Crystal; Space group; System; Theory; Remark; Result
Al6Re; Cmcm; rearranged defect that replaces one Al with Cl; DFT (PBEsol); not checked against measurements; formation energy relative to that of off-center Cl on Al's site, at the 8f Al site -0.30 eV
gas-phase dissociative ionization e⁻ + ZrCl(NMe2)2 → ZrCl(NMe2) + NMe2⁺ (rearranged) + 2 e⁻; -; -; PBE0-D3(BJ)//ωB97X-D3(BJ); "not checked against measurements; a ground state's spin is unsure"; thermochemical onset at 0 K 9.80 eV
reaction TiCpCl3(g) + 7/2 SiH3N(CH3)2(g) → TiSi2(s) + CpH(g) + 7/2 CH3NCH2(g) + 3/2 SiCl2(g) + 13/2 H2(g); -; -; rev-vdW-DF2; this method missed its lab check, putting depositions too far uphill; "electronic energy change of the reaction, ΔE 7.68 eV; Gibbs reaction energy at 200 °C, all gases at 1 bar each 1.91 eV; Gibbs reaction energy at 300 °C, all gases at 1 bar each 0.89 eV; Gibbs reaction energy at 400 °C, all gases at 1 bar each -0.13 eV"
β-Si3N4(0001) with 6.0 NH2 and 6.0 NH per nm²; -; reaction N-H* + In(NMe2)3 → N-In(NMe2)2* + HNMe2 (first ligand exchange), 1.50 nm² cell; transition-state theory on HSE06-D3(BJ)//r2SCAN+rVV10; r2SCAN+rVV10 missed its lab check on barriers; "log10 of the rate constant (s⁻¹) for reaction from the adsorbed state at 100 °C 7.1; log10 of the rate constant (s⁻¹) for reaction from the adsorbed state at 200 °C 8.3; log10 of the rate constant (s⁻¹) for reaction from the adsorbed state at 300 °C 9.1; log10 of the rate constant (s⁻¹) for reaction from the adsorbed state at 400 °C 9.7"
wurtzite gallium nitride; -; substitutional fluorine impurity at the nitrogen site next to a substitutional calcium impurity at the gallium site, charge 0, spin 1/2, about C1 symmetry, nucleus: N with 4 Ga at 1.95 to 1.96 Å, 1.96 Å from the atom with the most spin; PBEsol on HSE06 geometries; this charge is never the stable one; "isotropic part of the nitrogen-14 hyperfine tensor 19.5 MHz; dipolar hyperfine coupling T of ¹⁴N (A∥ = A_iso + 2T) 2.07 MHz; ¹⁴N quadrupole coupling constant e²qQ/h 0.08 MHz; spin density integrated over the atom's Voronoi cell 0.047 electrons"
molybdenum mononitride (MoN); Pnma; boron in an interstitial position, B takes a site of N and pushes that atom out, under 1 bar each of B2H6 and H2, if no compound forms; DFT (r2SCAN); "not checked against measurements; the defect's cell may have distorted, which slightly raises its energy"; "log10 of the boron solubility (atoms per host atom) at 100 °C -40.1; log10 of the boron solubility (atoms per host atom) at 400 °C -20.0; log10 of the boron solubility (atoms per host atom) at 800 °C -10.5"
2H-aluminum nitride; -; substitutional ruthenium impurity at the aluminum site, charge 0, spin 1/2, about C1 symmetry; hybrid DFT (HSE06); -; "integrated spin density summed over all Al sites 0.07 electrons; integrated spin density summed over all N sites 0.23 electrons; integrated spin density summed over all Ru sites 0.70 electrons"
clean Ge(001)-(2×1) apart from the reaction site; -; "reaction SiHCl2* → SiHCl* + Cl* (decomposition of an adsorbed fragment; the group's Cl moves to a surface Ge atom that is three or more bonds from its site, and its Si atom bonds to a surface Ge atom that is two bonds from its site) at the two atoms of one dimer (Ge-SiHCl2 and Ge-H), 2.56 nm² cell"; rev-vdW-DF2//r2SCAN+rVV10; "not checked against measurements; a state with two lone dangling bonds may have a lower, spin-polarized form; the reference surface relaxed to a lower form"; energy of reaction 0.77 eV
hydroxylated wurtzite ZnO(0001), with 5.6 bridging OH per nm²; -; "surface O atom (bonded to H and 2 Zn; 0.3 Å above the adsorbate-free surface's top heavy atom) beside intact adsorbed PH3, coverage 0.92 per nm²"; PBEsol ΔSCF on r2SCAN+rVV10 geometries; "its lab check passed, but had no case like this; the slab has an unscreened polarization field; the slab's own field lowers the top's lines by roughly 0.2 eV against the substrate's; a bond of the surface opens"; "O 1s BE (vs. E_vac of the adsorbate-free surface, one-point calibration to experiment) 534.54 eV; XPS chemical shift of O 1s from the substrate component 1.01 eV"
the reaction Ru(C6H6)(tmm)* → Ru(tmm)* + C6H6* on Ru(0001) precovered with 10.1 O per nm²; -; 1.59 nm² cell, tmm: trimethylenemethane; harmonic transition-state theory on rev-vdW-DF2; "this method missed its lab check on clean surfaces' barriers; the path may rise further; only an estimate, as no saddle converged; may be too fast, as any rise to the separated fragments isn't counted"; "decadic logarithm of the forward rate coefficient in s⁻¹ at 200 °C 4.9; decadic logarithm of the forward rate coefficient in s⁻¹ at 300 °C 6.3; decadic logarithm of the forward rate coefficient in s⁻¹ at 400 °C 7.3; common logarithm of the reaction probability per surface collision from the gas phase at 300 °C, layer blocking not included -2.4"
amorphous oxide with a metal composition of In:Ga:Zn = 1:2:1; -; O atom (bonded to 2 Ga and 1 Zn at 1.85 to 1.95 Å), defect-free, quenched sample 5; LAK on r2SCAN geometries; "such values missed their lab check; a learned potential made the glass"; electric quadrupole coupling constant C_Q of the O-17 nucleus 5.01 MHz
amorphous In-Ga-Zn oxide (In:Ga:Zn = 5:1:3); -; "In atom (with a share of the trapped electrons; neighbours O at 2.16, 2.24, 2.28, 2.31 and 2.34 Å; nearest metal In at 3.15 Å; 1.87 Å from the defect) at an O vacancy (charge 0; the missing O was bonded to 4 In; nearest metals In at 1.8 Å, In at 1.9 Å, In at 1.9 Å, In at 3.6 Å and In at 3.7 Å)"; r2SCAN ΔSCF; "not checked against measurements; a learned potential made the glass"; XPS chemical shift ΔEb of the In 3d level relative to its mean in the defect-free film -0.13 eV
ferroelectric orthorhombic hafnium oxide; -; substitutional yttrium impurity at the hafnium site next to a substitutional yttrium impurity at the hafnium site, charge -1, spin 1/2, about C1 symmetry, nucleus: Hf with 7 O at 2.05 to 2.21 Å, 2.12 Å from the atom with the most spin; PBEsol on HSE06 geometries; "this charge is never the stable one; the electron may be partly the host's own; the isotropic part lacks core polarization"; "isotropic hyperfine coupling constant of ¹⁷⁷Hf -14.0 MHz; axial part (A∥ − A_iso)/2 of the ¹⁷⁷Hf hyperfine tensor -0.43 MHz"
a-SiO2 with 4.1 F atoms/nm²; -; "etch step (*O)SiF3 + HF(g) + H2O(g) → *OH + H2O(g) + SiF4(g) (HF breaking the last Si-O back bond, with H2O as the proton's relay; once the site has reacted with 2 HF), at the Si that starts bonded to F at 1.56, F at 1.57, F at 1.57 and O at 1.60 Å, whose 1.60 Å bond breaks, 1.45 nm² cell"; RPBE//r2SCAN+rVV10; "not checked against measurements; one patch of a glass that a learned potential made; one site of one small amorphous model; the surface is metastable, as it has a lower form"; "pre-reaction coadsorption energy of the two molecules (negative values indicate binding) -0.56 eV; energy of the separated products relative to the separated reactants -0.66 eV; relative energy of the adsorbed product state (separated reactants = 0) -0.09 eV; energy cost of releasing both volatile products from the surface into the gas phase -0.57 eV"
the reaction MoOCl4* → MoCl4* + O* on Si-terminated Mo3Si(110) precovered with 8.9 Si per nm²; -; 1.35 nm² cell; harmonic transition-state theory on r2SCAN+rVV10//rev-vdW-DF2; "the same calculation in rev-vdW-DF2 missed its lab check on clean surfaces' barriers; the surface itself rearranges; only an estimate, as no saddle converged; may be too fast, as any rise to the separated fragments isn't counted"; log10 of the fraction of gas-phase collisions with the surface that lead to reaction at 300 °C 0.0
molybdenum phosphide (MoP); P-6m2; iridium diffusion via vacancies, on P's site, paired with a vacancy of P; optB86b-vdW on r2SCAN geometries; "not checked against measurements; the host rearranges differently round the pair and the lone vacancy"; solute–vacancy binding enthalpy at 0 K (positive when the pair is bound) 0.49 eV
breaking of the silicon–silicon bond in SiF3-SiF3 (a molecular model of silicon) by the HF2⁻ ion in water; -; 3 further explicit waters, etchant at 1 mol/L, associative path; ωB97M-V/C-PCM//B3LYP-D4; "this method missed its lab check; in ωB97M-V/SMD it lies below a neighboring minimum, so is no barrier from that side"; free energy of TS4 (2 hydrogen transfers) relative to the isolated reactants at 25 °C -52.7 kJ/mol
Mg/Zr co-substituted wurtzite Al0.75Sc0.25N with cation-site fractions of 4.17% Mg and 4.17% Zr; -; stress-free, one quasi-random Al32Sc12Zr2Mg2N48 cell, uniform polarization reversal through the layered hexagonal structure; r2SCAN+rVV10; "this method missed its lab check; real films switch at far lower fields"; "ideal coercive field from the steepest point of the switching energy profile, forward 13.2 MV/cm; Ec,int from the path's maximum slope, backward direction 12.0 MV/cm"
MgZnO2 in space group Pmc2₁ doped to 1.3×10²¹ cm⁻³ with H on the O sublattice (3.12% of sites); -; ordered alloy, periodic array of neutral dopants, site beside 2 Mg and 2 Zn, at the undoped r2SCAN lattice, site symmetry m, no spin-orbit coupling; HSE06 on r2SCAN geometries; "this method missed its lab check; another form is close in energy, and other methods may prefer it"; "ΔEBM (pristine host, rigid-band model, equal electron density) 1.117 eV; optical mass for the same number of electrons added to the frozen bands of the undoped host 0.488 m_0; unscreened intraband plasma energy ħω_p of the dopant-free host with the Fermi level rigidly shifted to the same electron density 1.93 eV"
Ga7AlAs8; F-43m; Mn on Al's site, an ordered alloy; r2SCAN with HSE06 band edges; "a further charge may be stable; this method missed its lab check"; "highest stable defect charge state 0.00 e; lowest value of q among the stable charge states -1 e"
ZB gallium arsenide; -; missing gallium atom next to a substitutional silicon impurity at the gallium site, charge -1, spin 1/2, about C1 symmetry, nucleus: As with 4 Ga at 2.45 to 2.47 Å, 4.09 Å from the atom with the most spin; hybrid DFT (HSE06); -; "CQ(⁷⁵As) 11.1 MHz; EFG asymmetry parameter η 0.42; spin density integrated over the atom's Voronoi cell 0.036 electrons; net s-electron spin within the atom's projector augmented-wave sphere 0.001 electrons; net p-electron spin within the atom's projector augmented-wave sphere 0.021 electrons"
reaction Ir(Me-amd)(CO)2* → Ir(CO)2* + Me-amd* on Ir(111) precovered with 5.0 C2H5 per nm²; -; 1.61 nm² cell, Me-amd: N,N'-dimethylacetamidinate; harmonic transition-state theory on rev-vdW-DF2; "this method missed its lab check on clean surfaces' barriers; the barrier may be far too high, as the path may not begin at the reactant's lowest pose; the saddle has no imaginary mode on a rigid slab; the saddle is mainly another motion than the bond's breaking; may be too fast, as any rise to the separated fragments isn't counted"; "decadic logarithm of the forward rate coefficient in s⁻¹ at 200 °C -3.9; decadic logarithm of the forward rate coefficient in s⁻¹ at 300 °C -1.2; decadic logarithm of the forward rate coefficient in s⁻¹ at 400 °C 0.6; common logarithm of the reaction probability per surface collision from the gas phase at 300 °C, layer blocking not included -11.7"
ruthenium aluminide (RuAl); Pm-3m; rhodium diffusion via vacancies, on Al's site, paired with a vacancy of Al, rich limits set by the pure elements or spontaneous vacancies, ignoring other compounds; PBEsol on r2SCAN geometries; "the same calculation in r2SCAN missed its lab check; a lower, disordered structure isn't counted; an upper bound; the vacancy wasn't relaxed in its final electronic state; diffusion in real samples may be far faster"; "activation energy of diffusion with equilibrium vacancies, Ru-rich 5.60 eV; activation energy of diffusion with equilibrium vacancies, Al-rich 6.86 eV"
Al7BN8; Cm; interstitial W, an ordered alloy; hybrid DFT (HSE06); this charge state isn't settled; "shortest W–N separation, defect charge +5 1.78 Å; shortest W–N separation, defect charge +4 1.75 Å; shortest W–N separation, defect charge +2 1.95 Å; shortest W–B separation, defect charge +1 1.90 Å; shortest W–B separation, defect charge 0 1.84 Å; shortest W–B separation, defect charge -1 1.85 Å"
amorphous oxide with a metal composition of In:Ga:Zn = 2:1:3; -; "O atom (bonded to 1 Ga and 2 Zn; 3.70 Å from the defect) at an O vacancy holding one H (charge -1; as H on metal; the missing O was bonded to 1 In, 1 Ga and 1 Zn; nearest metals Zn at 1.7 Å, Ga at 1.7 Å, In at 2.3 Å, In at 2.8 Å and Zn at 3.2 Å)"; DFT (r2SCAN); "such values missed their lab check; a learned potential made the glass; it may ionize in a larger cell; metals trap two of the electrons, and in HSE06 such forms are almost never as stable as charge +1"; "electric quadrupole coupling constant C_Q of the O-17 nucleus 5.06 MHz; EFG asymmetry parameter η 0.61"
hydrolysis of the Si–N bond in the silicon nitride cluster model Si(OH)3-NHSiH3 by water in aqueous solution; -; 4 further explicit waters, in pure water, an alternative to the lowest path found, associative path; ωB97M-V/SMD//B3LYP-D4; "this method missed its lab check; ωB97M-V's Si-N barriers are far below those from measured etch rates"; effective activation Gibbs energy at 25 °C (maximum rise above the lowest preceding minimum, reactants included) 88.0 kJ/mol
bare β-Mo2N-type tetragonal W2N(001); -; ordered monolayer of the thiol C8H18S (R-SH → RS* + ½ H2, R = octyl), 5.46 molecules per nm², 1 per cell; BEEF-vdW on rev-vdW-DF2 geometries; "not checked against measurements; the uncoated surface has a lower, rebuilt form"; SAM formation energy per molecule vs the unfunctionalized surface and gas-phase precursor (negative if exothermic) -2.33 eV
the reaction N(CH3)2* → CH3N* + CH3* on Al-terminated D023-ZrAl3(110); -; -; rev-vdW-DF2; not checked against measurements; energy of reaction with all species adsorbed separately -0.10 eV
an O vacancy near the interface of SiO2 on the polar faces of Al0.25Ga0.75N; -; 1.4 Å into the amorphous SiO2 from interface 2, the N face, (000-1), of Al0.25Ga0.75N against SiO2, at a site bonded to 2 Si; hybrid DFT (HSE06); one site in one model; "spin-only total magnetic moment of the supercell, charge state +1 1 μ_B; closest Si–Si distance across the vacancy at charge +1 3.58 Å; Hirshfeld spin on the main spin-bearing atom, Si, q = +1 0.48 μ_B"
c-indium oxide; -; missing indium atom next to a substitutional gallium impurity at the indium site, on the In site with 6 O neighbours at a mean 2.19 Å and the In site with 6 O neighbours at a mean 2.19 Å, net spin 3 μB at charge +2 and 2 μB at charge +1; HISS; the same atoms are lower as another defect; "mass-weighted displacement ΔQ between charge states +2 and +1 3.08 amu^½ Å; largest atomic displacement between the +2 and +1 charge states 0.17 Å"
MgO; Fm-3m; Na on Mg's site, net spin 1 μB at charge 0 and 0 μB at charge -1; DD-r2SCAN; such values missed their lab check; "effective phonon energy ħΩ in charge state 0, along the 0/-1 configuration coordinate 57 meV; reorganisation energy λ for q = -1, starting at the q = 0 equilibrium geometry 1.49 eV; Huang–Rhys factor in charge state -1, starting from the geometry of charge state 0 22; effective phonon energy ħΩ in charge state -1, along the 0/-1 configuration coordinate 64 meV; emission linewidth at 0 K for electron capture by the 0 charge state 0.76 eV"
reaction Rh(C2H4)2(acac)* → Rh(CH3C(O)CHC(CH2)O)(C2H4)2* + H* on Rh(211) precovered with 11.2 H per nm²; -; 1.78 nm² cell, acac: acetylacetonate; rev-vdW-DF2; -; "breaking C-H bond distance at the TS 1.46 Å; rigid-slab imaginary frequency at the first-order saddle point, given as a positive number 870 cm-1; Q_ads^TS (Bader, net) -0.15 e; change in forward activation energy on including zero-point energy -0.13 eV"